DFT results

## Sn$_{3}$La$_{2}$SrO$_{9}$ (space group P$\bar{3}$m1)
GGA-PBEsol results
mean atomic volume: 14.4 Å^3/atom